{"formula": "MgAl2GeN4", "sg": "I-42m", "xc": "r2SCAN", "density [g/cm³]": 3.89, "signed distance to the hull of all other phases (positive above) [meV per atom]": 37, "crystal binding energy relative to isolated atoms [eV/atom]": 5.13}
{"formula": "Pd3S2", "sg": "R32, rhombohedral", "xc": "r2SCAN", "density [g/cm³]": 7.41, "signed distance to the hull of all other phases (positive above) [meV per atom]": 114, "crystal binding energy relative to isolated atoms [eV/atom]": 3.92, "Fermi-level density of states [per eV per atom]": 0.36}
{"formula": "tetragonal MoNiSr2O6", "xc": "r2SCAN+U", "density [g/cm³]": 5.80, "signed distance to the hull of all other phases (positive above) [meV per atom]": -21}
{"formula": "Al3Au7Ca2", "sg": "P2/m, monoclinic", "xc": "r2SCAN", "density [g/cm³]": 10.91, "signed distance to the hull of all other phases (positive above) [meV per atom]": 63, "crystal binding energy relative to isolated atoms [eV/atom]": 3.81, "Fermi-level density of states [per eV per atom]": 0.36}
{"formula": "SiTe", "sg": "Pnma, orthorhombic", "xc": "r2SCAN", "density [g/cm³]": 4.54, "signed distance to the hull of all other phases (positive above) [meV per atom]": 390, "crystal binding energy relative to isolated atoms [eV/atom]": 3.19}
{"formula": "Sb4As3", "sg": "R-3m, rhombohedral", "xc": "r2SCAN+D4", "density [g/cm³]": 6.31, "signed distance to the hull of all other phases (positive above) [meV per atom]": 18, "Fermi-level density of states [per eV per atom]": 0.11}
{"formula": "C14Cl2F8", "sg": "P21/c, monoclinic", "xc": "r2SCAN+D4", "density [g/cm³]": 2.20, "signed distance to the hull of all other phases (positive above) [meV per atom]": 296}
{"formula": "MnCdCa6O8", "sg": "P4/mmm, tetragonal", "xc": "r2SCAN+U", "density [g/cm³]": 4.18, "signed distance to the hull of all other phases (positive above) [meV per atom]": 15}
{"formula": "BiPd4Mg3", "sg": "R-3m, rhombohedral", "xc": "PBEsol", "density [g/cm³]": 8.76, "signed distance to the hull of all other phases (positive above) [meV per atom]": 22, "Fermi-level density of states [per eV per atom]": 0.29}
{"formula": "Pt2KSe3", "sg": "R-3m, rhombohedral", "xc": "r2SCAN", "density [g/cm³]": 7.16, "signed distance to the hull of all other phases (positive above) [meV per atom]": -58, "crystal binding energy relative to isolated atoms [eV/atom]": 4.05}
{"formula": "Y3VO6", "sg": "R-3", "xc": "r2SCAN", "density [g/cm³]": 5.06, "signed distance to the hull of all other phases (positive above) [meV per atom]": 27, "crystal binding energy relative to isolated atoms [eV/atom]": 6.97}
{"formula": "InSrCl3", "sg": "Cmcm, orthorhombic", "xc": "rev-vdW-DF2", "density [g/cm³]": 3.35, "signed distance to the hull of all other phases (positive above) [meV per atom]": 36}
{"formula": "Bi3Te2Se2", "sg": "R-3m, rhombohedral", "xc": "r2SCAN+rVV10", "density [g/cm³]": 7.78, "signed distance to the hull of all other phases (positive above) [meV per atom]": 65, "crystal binding energy relative to isolated atoms [eV/atom]": 2.84, "Fermi-level density of states [per eV per atom]": 0.375}
{"formula": "Sc2GeTe4", "sg": "C2/m, monoclinic", "xc": "r2SCAN", "density [g/cm³]": 5.31, "signed distance to the hull of all other phases (positive above) [meV per atom]": 53, "crystal binding energy relative to isolated atoms [eV/atom]": 4.00}
{"formula": "Pr2AgSi3", "sg": "P6/mmm", "xc": "r2SCAN", "density [g/cm³]": 6.00, "signed distance to the hull of all other phases (positive above) [meV per atom]": -37, "Fermi-level density of states [per eV per atom]": 0.34}
{"formula": "B1 HfN", "xc": "PBEsol", "density [g/cm³]": 14.02, "signed distance to the hull of all other phases (positive above) [meV per atom]": 19, "Fermi-level density of states [per eV per atom]": 0.30, "experiment": "density = 13.94 g/cm³ (fcc)"}
{"formula": "ZrSc2N2", "sg": "Immm, orthorhombic", "xc": "r2SCAN", "density [g/cm³]": 4.90, "signed distance to the hull of all other phases (positive above) [meV per atom]": 68, "crystal binding energy relative to isolated atoms [eV/atom]": 6.35, "Fermi-level density of states [per eV per atom]": 0.51}
{"formula": "Ruddlesden-Popper TiSr2O4", "sg": "I4/mmm, tetragonal", "xc": "r2SCAN", "density [g/cm³]": 5.01, "signed distance to the hull of all other phases (positive above) [meV per atom]": -11, "crystal binding energy relative to isolated atoms [eV/atom]": 6.15, "experiment": "density = 4.7 g/cm³"}
{"formula": "InZnSc", "sg": "P-62m, hexagonal", "xc": "r2SCAN", "density [g/cm³]": 6.33, "signed distance to the hull of all other phases (positive above) [meV per atom]": 68, "crystal binding energy relative to isolated atoms [eV/atom]": 3.04, "Fermi-level density of states [per eV per atom]": 0.70}
{"formula": "CdGe2O5", "sg": "P-1, triclinic", "xc": "r2SCAN", "density [g/cm³]": 6.21, "signed distance to the hull of all other phases (positive above) [meV per atom]": 12, "crystal binding energy relative to isolated atoms [eV/atom]": 4.55}
{"formula": "zinc blende Ge0.5Si0.5", "xc": "r2SCAN", "density [g/cm³]": 3.92, "signed distance to the hull of all other phases (positive above) [meV per atom]": 12}
{"formula": "vaterite-type ErBO3", "sg": "C2/c, monoclinic", "xc": "r2SCAN", "density [g/cm³]": 7.10, "signed distance to the hull of all other phases (positive above) [meV per atom]": -62}
{"formula": "SrTe3O8", "sg": "P42/m, tetragonal", "xc": "r2SCAN+rVV10", "density [g/cm³]": 6.32, "signed distance to the hull of all other phases (positive above) [meV per atom]": -44, "crystal binding energy relative to isolated atoms [eV/atom]": 4.29}
{"formula": "Au2BeGeSe4", "sg": "I-4, tetragonal", "xc": "r2SCAN", "density [g/cm³]": 7.23, "signed distance to the hull of all other phases (positive above) [meV per atom]": 131, "crystal binding energy relative to isolated atoms [eV/atom]": 3.33}